First-principles data

Task: estimate the DFT (r2SCAN) result for TlIn(CO3)2 in C2/c, No. 15.
Answer: G-modulus 17.7 GPa, Young's modulus (Y) 48.2 GPa, ν 0.36, density ρ 5.46 g/cm3, K 49.0 GPa and Ranganathan–Ostoja-Starzewski anisotropy index 11

Q: What does DFT (r2SCAN) give for SrPdAgZn in R3m?
A: The G-modulus is 23.2 GPa, the Young's modulus (Y) is 60.8 GPa, the ν is 0.31, the density ρ is 6.65 g/cm3, the K is 50.7 GPa and the Ranganathan–Ostoja-Starzewski anisotropy index is 0.57.

Q: What does r²SCAN+rVV10 give for SrCaCu2 in R3m?
A: The G-modulus is 12.8 GPa, the Young's modulus (Y) is 33.5 GPa, the ν is 0.31, the density ρ is 3.74 g/cm3, the K is 27.7 GPa and the Ranganathan–Ostoja-Starzewski anisotropy index is 1.2.

Task: estimate the DFT (r2SCAN) result for Tl2Ba2CaCu2O8 in I4/mmm, No. 139.
Answer: G-modulus 49.6 GPa, Young's modulus (Y) 126 GPa, ν 0.27, density ρ 7.33 g/cm3, K 92.9 GPa and Ranganathan–Ostoja-Starzewski anisotropy index 0.20
When it is measured, the density is 7.46 g/cm³ and the bulk modulus is 120 GPa (adiabatic).